mTASK gives the (11-20) surface of MgPbSnSe3 (space group P3m1) (6.2 Å film) a CBM depth below vacuum of 3.05 eV.
GGA-PBEsol predicts that the (101) surface of Mg3PtAu2 (space group P4/mmm) (12.1 Å film) has an E_vac − E_F of 3.86 eV.
r2SCAN+D3(BJ) gives monoclinic SnNbHf2S8 (space group No. 10) an average volume per atom of 21.8 Å³ per atom.
HSE06+D3(BJ) gives a 2D sheet of monoclinic Hf3S4Te2 (space group No. 12) (number of layers: 2) an average DOS within approximately ±0.2 eV of the Fermi level of 0.057 states/eV per atom.
GGA-PBEsol predicts that tetragonal CuScMg2 (space group No. 99) has an incompressibility of 54 GPa.
DFT-LDA gives a neutral Pt-on-Zr antisite in Zr4PtSi (space group P4/mcc) (24-atom cell, from the pure elements) (remark: doubtful: it includes the strain energy of another functional's geometry) a ΔE_f of 0.02 eV.
SevenNet-0 (machine-learned potential) predicts that tetragonal Cu2BeI4 (1 0 1) (space group No. 121) (5.3 Å thick layer) has a surface energy of 0.06 J m⁻².
r2SCAN+D3(BJ) predicts that a P-on-Se substitution in tetragonal Bi2Ag2O2SSe (space group No. 99) (1 in every 4 substituted) has a substitutional energy of 1.90 eV.
MACE-MPA-0 (machine-learned potential) predicts that trigonal ordered Ba0.5Ca0.5AuAs (11-20) (space group No. 164) (4.5 Å thick layer) has a surface energy of 0.67 J m⁻².
GGA-PBEsol gives rhombohedral CuFeO3 (0001) (space group No. 148) (9.1 Å thick layer) (remark: not the ground state) a surface energy of 0.53 J m⁻².
HSE predicts that a neutral interstitial N atom in hexagonal Rh3V (space group No. 194) (24-atom host supercell) has an average DOS within approximately ±0.4 eV of the Fermi level of 0.523 states/eV per atom.
SevenNet-0 (machine-learned potential) predicts that orthorhombic Mo2WSi6 (space group No. 69) has a ΔE_f of -0.52 eV atom⁻¹.
MACE-MPA-0 (machine-learned potential) gives tetragonal RhYPO (space group No. 129) a VRH shear modulus G of 39.78 GPa, an E_VRH of 107.0 GPa, a C11 of 225.2 GPa, a C12 of 84.45 GPa, a C13 of 78.48 GPa and a C33 of 133.6 GPa.
optB86b-vdW gives the (001) surface of PuSb (space group Fm-3m) (12.3 Å film) a net magnetization of 2.51 μ_B/atom.
HSE gives tetragonal Y4Ge2N (0 0 1) (space group No. 139) (7.5 Å thick layer) an E_vac − E_F of 2.60 eV.
r2SCAN+D3(BJ) gives rhombohedral Ru2Ba6N6O (space group No. 148) an average DOS within approximately ±0.4 eV of the Fermi level of 0.358 states/eV per atom, a spin polarisation in the vicinity of the Fermi level of 48.51 % and a maximum spin magnetic moment on a single atom of 0.607 μB.